DFT results

PBE+U gives YFe4Ni3O12 in Im-3 a maximum local spin moment of 4.220 μB. DFT-LDA gives MgAl2CGe in P3m1 (at a pressure of 3 GPa) a computed E_g of 0.00 eV. DFT (PBEsol) gives InPN2 in P3m1 an electronic DOS in a window of about ±0.2 eV centered on the Fermi energy of 0.233 states/eV per atom and an average Fermi velocity of 4.883 10⁵ m/s. MACE-MPA-0 (machine-learned potential) gives Fe4Ni in R-3m an average volume per atom of 11.8 Å³ per atom. Measurements on SiC (F-43m) find a smallest direct gap of 5.8 eV (3C, X5v-X1c critical point transition, assigned with band calculation, reflectivity). GFN1-xTB (tight binding) predicts that 3C-silicon carbide in F-43m has a computed minimum vertical band gap of 3.830 eV. PBE+U gives Rb2TlCr3F12 in R-3m a length of lattice vector a of 7.499 angstrom and a lattice parameter c of 19.09 angstrom. MACE-MPA-0 (machine-learned potential) gives SnSiO4 in C2 an average volume per atom of 18.8 Å³ per atom. rev-vdW-DF2 predicts that ZrMoN2 in P-3m1 has a computed E_g of 0.00 eV. PBE+D3(BJ) gives cubic aluminum phosphide (biaxially strained by -1.2% in the (110) plane) an average volume per atom of 19.9 Å³ per atom. revPBE+D3(BJ) predicts that Li4PCl in R-3m has a computed E_g of 0.94 eV. DFT (PBEsol) gives PtPd2NiSi4 in Pm (-1% strain applied along the [100] axis) a length of lattice vector a of 5.393 angstrom, a unit-cell parameter b of 3.503 angstrom, a lattice parameter c of 5.897 angstrom, a theoretical density of 8.628 g/cm^3, a mean NN distance of 2.371 angstrom and a minimum first-shell coordination distance d_min of Pd of 2.398 angstrom. DFT-LDA predicts that HfTaC2 in P4/mmm has a ΔH_f of -0.92 eV per atom. MACE-MPA-0 (machine-learned potential) gives TaOS in Cmmm a ΔH_f of -1.79 eV per atom. DFT-LDA gives Ir4CoCu4Al7 in Cmm2 (biaxially strained by -0.75% in the (100) plane) a net magnetization of 0.12 Bohr magnetons per atom. hybrid DFT (HSE06) predicts that PbSnBr6 in R3 has a computed minimum vertical band gap of 2.525 eV. PBE+U gives gadolinium bromotungstate in P-1 a net magnetization of 1.00 Bohr magnetons per atom. DFT (PBE) predicts that TlReS4 in I41/amd (at 2 GPa) has a computed E_g of 0.55 eV. In experiments on AlAs (phase not stated), the density is 3760 kg/m³ (4 K). DFT (r2SCAN) predicts that wurtzite aluminum arsenide has a length of lattice vector a of 4.005 angstrom, a lattice parameter c of 6.589 angstrom, a theoretical density of 3.697 g/cm^3, a mean NN distance of 2.456 angstrom and a shortest interatomic distance involving Al of 2.456 angstrom. DFT (PBEsol) predicts that Mg4Ga2O7 in P63/mmc has an average volume per atom of 11.2 Å³ per atom. Measurements on La2CoO4 (phase not stated) find an ordered moment of 2.9 μB (single crystal, for Co, same in both magnetic phases, not corrected for zero-point reduction, neutron diffraction). DFT (PBE) predicts that tetragonal La2CoO4 in I4/mmm has a spin polarization near E_F of -67.98 % and a maximum local spin moment of 1.772 μB. rSCAN gives InAlO3 in R3m (with the lattice vectors of GaAlO3) a hole effective mass (harmonic mean over directions) of 4.420 m_e. DFT (r2SCAN) predicts that AuTlTe2 in I-4m2 (biaxially strained by -2.25% in the (001) plane, cell otherwise fixed) (remark: without LO-TO splitting) has a highest optical phonon frequency at Γ of 135 cm⁻¹. HSE06@PBE predicts that aluminum antimonate in P3121 has a computed E_g of 4.44 eV. DFT (PBE) predicts that indium bismuthide in P4/nmm (biaxially strained by +0.5% in the (001) plane) has an electronic DOS in a window of about ±0.2 eV centered on the Fermi energy of 0.291 states/eV per atom.